| compound | symmetry | system | theory | remark | result |
|---|---|---|---|---|---|
| tetragonal Hf2Si2PI | P4mm, No. 99 | neutral silicon-on-phosphorus antisite, simulation box of 24 atoms | GGA-PBEsol | - | density of states within about 0.4 eV of the Fermi level 0.299 states/eV per atom |
| cubic Laves phase Pt2Y | - | neutral yttrium monovacancy, simulation box of 24 atoms | LDA | doubtful | density of states within about 0.4 eV of the Fermi level 0.630 states/eV per atom |
| tetragonal TiCo | P4/mmm, No. 123 | - | GGA-PBEsol | - | density of states within about 0.4 eV of the Fermi level 1.072 states/eV per atom; spin polarisation near the Fermi level 14.02 %; largest spin moment on one atom 0.667 μB |
| monoclinic HfTa2Mo2C5 | C2/m, No. 12 | neutral tantalum monovacancy, simulation box of 30 atoms | r2SCAN+SOC | - | density of states within about 0.4 eV of the Fermi level 0.345 states/eV per atom |
| HfTa2Si6 | C222 | - | WC | - | density of states within about 0.4 eV of the Fermi level 0.235 states/eV per atom |
| W2B | I4/mcm | under -2% of biaxial strain in the (001) plane | BLYP | - | density of states within about 0.4 eV of the Fermi level 0.555 states/eV per atom |
| orthorhombic SiSn | Ama2, No. 40 | aluminum substitutional on silicon (3-fold site), substituted fraction x = 1/16 | GGA-PBE | - | density of states within about 0.4 eV of the Fermi level 0.390 states/eV per atom |
| trigonal CuZnO2 | P3m1, No. 156 | nitrogen substitutional on oxygen (site 2 of 6), substituted fraction x = 1/18 | GGA-PBEsol | - | density of states within about 0.4 eV of the Fermi level 0.764 states/eV per atom |